Simulation summary

HSE gives a (11-20) slab of NiAgCu2 (R3m) (t_film = 5.3 Å) a magnetic moment of 0.23 μB per atom.
r²SCAN predicts that the (110) surface of Fe5CoNi4 (P4/mmm) (7.0 Å film) has a magnetic moment of 1.96 μB per atom.